LaAs<sub>2</sub> (space group P2<sub>1</sub>/c), Ge<sub>As</sub>, Wyckoff 4e, x = 0.28, y = 0.62, z = 0.45 / r²SCAN+rVV10 with HSE06 band edges / (0/−) defect level above the top of the valence band 0.14 eV / (0/−) defect level below the bottom of the conduction band 0.26 eV